According to hybrid DFT (HSE06), defect complex of an oxygen vacancy and an added sulfur atom near the a-Al₂O₃/a-In₃GaZn₂O₈ heterointerface (0.4 Å into the amorphous In3GaZn2O8 from interface 1) (remark: one site in one model; the glass itself may hold the carrier; the passivant doesn't stay bonded at the defect; includes a wider rearrangement of the stack; an unsure charge correction; its depth differs with its charge; this method missed its lab check) has a Fermi level above the amorphous In₃GaZn₂O₈ VBM at which charge states +6 and +4 have equal formation energy of 1.94 eV and a Fermi level above the amorphous In₃GaZn₂O₈ VBM at which charge states +6 and 0 have equal formation energy of 2.01 eV.
At the TASK level, Hf-site Ga near the a-HfO₂/a-In₃GaZn₂O₈ interface (1.9 Å into the amorphous HfO2 from interface 1, at a site bonded to 8 O) (remark: one site in one model; includes a wider rearrangement of the stack; involves a charge at which the stack's own anions bond to each other; not converged with the cell's size; the same calculation in HSE06 missed its lab check) shows a Fermi level above the amorphous In₃GaZn₂O₈ VBM at which charge states +1 and -1 have equal formation energy of 0.22 eV.